First-principles data

crystal  system  functional  remark  result
short-circuited Hf(0001)/Hf0.5Zr0.5O2(001)/Hf(0001) capacitor with a polar Pca2_1 film  8 cation planes thick, ordered alloy, hcp Hf strained to fit the film, abrupt single-domain model, polarization counted from cubic fluorite, polarized from bottom to top, with one O moved from the film's outermost layer into the electrode at the top interface, one per 79 Å², neutral cell, planes counted from the interface that the polarization points away from  r2SCAN+rVV10  not checked against measurements; the electrode is strained by up to 5.1%  Bader charge averaged over the cations in cation plane 7 2.66 e; Bader charge averaged over the cations in cation plane 8 1.94 e
(0001)-oriented wurtzite-type Al0.86B0.14N between N-terminated WN(0001) electrodes at zero bias  N = 8 cation planes, zigzag-chain ordering of the minority cation, WN (NiAs type) strained to the film, sharp interfaces, monodomain, planes counted along P  r2SCAN+rVV10  not checked against measurements; the electrode is strained by up to 5.5%; an electrode reconstructed  Bader charge averaged over the cations in cation plane 7 2.36 e; Bader charge averaged over the cations in cation plane 8 2.39 e
wurtzite Al0.67Sc0.33N(0001) capacitor with short-circuited Mo(110) electrodes  8 cation planes thick, ordered alloy with zigzag chains of the rarer cation, bcc Mo strained to fit the film, abrupt single-domain model, with Pt in place of the metal of the electrode's first plane at its top interface, polarized away from the top interface, planes counted from the interface that the polarization points away from  r2SCAN+rVV10  not checked against measurements; an electrode reconstructed  Bader charge averaged over the cations in cation plane 7 2.22 e; Bader charge averaged over the cations in cation plane 8 2.05 e
polar Pca2_1 Hf0.5Zr0.5O2(001) slab between the O faces of two IrO2(100) electrodes shorted together  8 cation planes thick, ordered alloy, rutile IrO2 strained to fit the film, abrupt single-domain model, polarization counted from cubic fluorite, with 1/2 O removed for each outermost cation at its top interface, polarized toward the top interface, planes counted from the interface that the polarization points away from  r2SCAN+rVV10  not checked against measurements; an electrode reconstructed; the film became distorted at an interface  Bader charge averaged over the cations in cation plane 7 2.66 e; Bader charge averaged over the cations in cation plane 8 2.57 e
short-circuited IrO2(110)/P4mm-BaTiO3(001)/IrO2(110) heterostructure with O-terminated IrO2 at both interfaces  11 cation planes thick, ending in BaO, rutile IrO2 strained to fit the film, single domain, polarity named as it started, planes counted from the interface that the polarization points away from  r2SCAN+rVV10  not checked against measurements; the film didn't stay uniform, so its phase and any polarization are only the starting ones; an interface reacted  Bader charge averaged over the cations in cation plane 7 1.56 e; Bader charge averaged over the cations in cation plane 8 2.29 e; Bader charge averaged over the cations in cation plane 9 1.56 e; Bader charge averaged over the cations in cation plane 10 2.25 e; Bader charge averaged over the cations in cation plane 11 1.59 e
wurtzite Al0.67Sc0.33N(0001) capacitor with short-circuited Pt(111) electrodes  8 cation planes thick, ordered alloy with zigzag chains of the rarer cation, fcc Pt strained to fit the film, abrupt single-domain model, with Hf in place of all the outermost cations at its top interface, polarized away from the top interface, planes counted from the interface that the polarization points away from  r2SCAN+rVV10  not checked against measurements  Bader charge averaged over the cations in cation plane 7 2.23 e; Bader charge averaged over the cations in cation plane 8 2.19 e
wurtzite AlN(0001) thin film sandwiched between CoAl(110) electrodes under short-circuit conditions  8 cation planes thick, CsCl-type CoAl strained to fit the film, abrupt single-domain model, polarized from bottom to top, with one N vacancy in the outermost layer at the bottom interface, one per 42 Å², neutral cell, planes counted from the interface that the polarization points away from  r2SCAN+rVV10  not checked against measurements  Bader charge averaged over the cations in cation plane 7 2.40 e; Bader charge averaged over the cations in cation plane 8 2.27 e
short-circuited Mo(110)/HfO2(001)/Mo(110) capacitor with a polar Pca2_1 film  8 cation planes thick, bcc Mo strained to fit the film, abrupt single-domain model, polarization counted from cubic fluorite, with 1/2 H added for each outermost cation at its top interface, polarized away from the top interface, planes counted from the interface that the polarization points away from  r2SCAN+rVV10  not checked against measurements  Bader charge averaged over the cations in cation plane 7 2.65 e; Bader charge averaged over the cations in cation plane 8 2.29 e
polar Pca2_1 Hf0.5Zr0.5O2(001) slab between the Zr faces of two ZrB2(0001) electrodes shorted together  8 cation planes thick, ordered alloy, AlB2-type ZrB2 strained to fit the film, abrupt single-domain model, polarization counted from cubic fluorite, polarized from bottom to top, with one O moved from the film's outermost layer into the electrode at the top interface, one per 79 Å², neutral cell, planes counted from the interface that the polarization points away from  r2SCAN+rVV10  not checked against measurements; the moved atom left the layer that it was put in; the film became distorted at an interface  Bader charge averaged over the cations in cation plane 7 2.40 e; Bader charge averaged over the cations in cation plane 8 1.95 e
TiN/AlN/TiN stack in short circuit ((0001)-oriented wurtzite film, Ti-terminated (111) electrodes)  8 cation planes thick, rock-salt TiN strained to fit the film, abrupt single-domain model, with 1 N added for each outermost cation at its top interface, polarized away from the top interface, planes counted from the interface that the polarization points away from  r2SCAN+rVV10  not checked against measurements; an electrode reconstructed  Bader charge averaged over the cations in cation plane 7 2.39 e; Bader charge averaged over the cations in cation plane 8 1.48 e
a shorted capacitor of polar (Pca21) Hf0.5Zr0.5O2 (001) between Ru(0001) electrodes  8 cation planes thick, ordered alloy, hcp Ru strained to fit the film, abrupt single-domain model, polarization counted from cubic fluorite, polarized from bottom to top, with one O moved from the film's outermost layer into the electrode at the bottom interface, one per 79 Å², neutral cell, planes counted from the interface that the polarization points away from  r2SCAN+rVV10  not checked against measurements; the electrode is strained by up to 5.9%  Bader charge averaged over the cations in cation plane 7 2.67 e; Bader charge averaged over the cations in cation plane 8 2.42 e
polar Pca2_1 Hf0.5Zr0.5O2(001) slab between the Ta faces of two TaN(111) electrodes shorted together  8 cation planes thick, ordered alloy, rock-salt TaN strained to fit the film, abrupt single-domain model, polarization counted from cubic fluorite, with 1/2 O removed for each outermost cation at its top interface, polarized away from the top interface, planes counted from the interface that the polarization points away from  r2SCAN+rVV10  not checked against measurements; an electrode reconstructed  Bader charge averaged over the cations in cation plane 7 2.66 e; Bader charge averaged over the cations in cation plane 8 2.17 e
short-circuited Au/KNbO3/Au heterostructure (tetragonal P4mm film, all layers (001)-oriented)  slab of 16 cation planes, NbO2 and KO terminating the bottom and top, fcc Au strained to fit the film, sharp single-domain model, upward P after spontaneous reversal of the starting downward P, planes indexed from the interface with negative polarization bound charge  r2SCAN+rVV10  not checked against measurements  Bader charge averaged over the cations in cation plane 7 2.84 e; Bader charge averaged over the cations in cation plane 8 0.84 e; Bader charge averaged over the cations in cation plane 9 2.84 e; Bader charge averaged over the cations in cation plane 10 0.84 e; Bader charge averaged over the cations in cation plane 11 2.84 e; Bader charge averaged over the cations in cation plane 12 0.84 e
short-circuited capacitor of tetragonal P4mm PbTiO3 (001) between a SrO-terminated SrRuO3(001) bottom electrode and an Ir(001) top electrode  17 cation planes thick, ending in TiO2, cubic perovskite SrRuO3 and fcc Ir strained to fit the film, abrupt single-domain model, polarized away from the top interface, reached by spontaneous reversal from the opposite polarity, planes counted from the interface that the polarization points away from  r2SCAN+rVV10  not checked against measurements  Bader charge averaged over the cations in cation plane 7 2.30 e; Bader charge averaged over the cations in cation plane 8 1.43 e; Bader charge averaged over the cations in cation plane 9 2.30 e; Bader charge averaged over the cations in cation plane 10 1.43 e; Bader charge averaged over the cations in cation plane 11 2.30 e; Bader charge averaged over the cations in cation plane 12 1.43 e
a shorted capacitor of wurtzite Al0.86B0.14N (0001) between Mo(111) electrodes  8 cation planes thick, ordered alloy with zigzag chains of the rarer cation, bcc Mo strained to fit the film, abrupt single-domain model, planes counted from the interface that the polarization points away from  r2SCAN+rVV10  not checked against measurements  Bader charge averaged over the cations in cation plane 7 2.36 e; Bader charge averaged over the cations in cation plane 8 2.03 e
a shorted capacitor of polar (Pca21) Hf0.5Zr0.5O2 (001) between N-ended TiN(111) electrodes  8 cation planes thick, ordered alloy, rock-salt TiN strained to fit the film, abrupt single-domain model, polarization counted from cubic fluorite, with 1/2 O removed for each outermost cation at its top interface, polarized toward the top interface, planes counted from the interface that the polarization points away from  r2SCAN+rVV10  not checked against measurements; an electrode reconstructed  Bader charge averaged over the cations in cation plane 7 2.66 e; Bader charge averaged over the cations in cation plane 8 2.54 e